Calculated properties

tetragonal Au2AgSb (space group P4/mmm, #123) | SevenNet-l3i5 (machine-learned potential) | cell volume per atom 23.0 Å³ per atom
Hg2Be2SeTe3 (space group P3m1), +2.4% biaxial strain in the (10-10) plane, other dimensions held | hybrid DFT (HSE06) | calculated E_gap 0.26 eV
tetragonal ScSiGeTaO8 (space group I-4m2, #119), (001) in-plane biaxial strain of +2.4%, no out-of-plane cell relaxation | r²SCAN+rVV10 | effective mass of electrons 2.32 m₀
CdI2-type silicon(IV) sulfide (space group P-3m1, #164), +4.5% shear, axes [0001] and [11-20] | r²SCAN+D3(BJ) (remark: doubtful) | effective mass of electrons 0.40 m₀
orthorhombic Y4SiPTeSe (space group Imma, #74), C2/m ordering, 100% unlike pairs | SevenNet-0 (machine-learned potential) | S-wave velocity of the polycrystalline material 2.470 km s⁻¹ | elastic Debye temperature θ_D 278.3 K
BaCu2O2 (space group I41/amd), +1.5% biaxial strain in the (110) plane | rigid-ion Morse (force field) (remark: doubtful: it relaxed to a cell whose proportions differ from the given one's by over 8%) | strain energy per atom 1.855 meV atom⁻¹ | ⟨σ_∥⟩ (tension positive) 1.218 GPa
rhombohedral graphite (carbon), under uniaxial strain of +0.75% in the [11-20] direction | rev-vdW-DF2 | calculated E_gap 0.00 eV [observed: unstrained C (phase not stated): band gap = 5.5 eV (indirect)]
orthorhombic KAuS2 (space group Cmcm, #63) | DFT (PBEsol) | ΔH_f -0.57 eV per atom
trigonal LaCu2As2 (space group P-3m1, #164) | LDA+U | calculated E_gap 0.00 eV
hexagonal LuAgO2 (space group P6_3/mmc, #194) | WC | cell volume per atom 15.4 Å³ per atom
GdOH (space group R-3m), -1.5% biaxial strain in the (0001) plane | DFT (PBEsol) | strain perpendicular to the (0001) plane 1.117 %
triclinic Cd2NiC10N4O8H14Cl4 (space group P-1, #2) | DSH (remark: doubtful: the run may have ended in a false, metastable or unconverged electronic or spin state) | magnetic moment 0.00 μB per atom
Y2Sn (space group P4/nmm) | DFT (PBEsol) | single-crystal elastic constant C44 34.00 GPa | ν (Hill average) 0.246 | isotropic aggregate V_P 4.357 km s⁻¹ | S-wave velocity of the polycrystalline material 2.529 km s⁻¹ | elastic Debye temperature θ_D 275.4 K
orthorhombic TaNb5Mo6 (space group Immm, #71), (100) in-plane biaxial strain of -3% | SevenNet-0 (machine-learned potential) | cell volume per atom 16.8 Å³ per atom
SrSiO3 (space group Pm-3m) | SevenNet-l3i5+D3(BJ) (machine-learned potential) | ΔH_f -2.85 eV per atom [observed: SrSiO3 (C2/c): formation enthalpy = -371.2 kcal/mol (single crystal, 298 K)]
tetragonal Sr5Bi2OTe (space group P4/mmm, #123) | DFT (r2SCAN) | reciprocal of the direction-averaged inverse hole effective mass 0.220 m₀